| Compound | Space group | Case | Theory | Distance from W to its nearest atom (in the bulk, charge +1) [Å] | Löwdin charge of W (in the bulk, charge +1) [e] | Hirshfeld moment of W (in the bulk, charge +1) [μB] |
|---|---|---|---|---|---|---|
| SiC | P63mc | W on Si's site at the C core of the Frank partial of vacancy type, 4H polytype, Burgers vector 1/4[0001], line along ⟨11-20⟩, fault plane (0001), lowest core structure found, one defect per 12.3 Å of line | r2SCAN meta-GGA | 1.98 | 1.18 | 0.67 |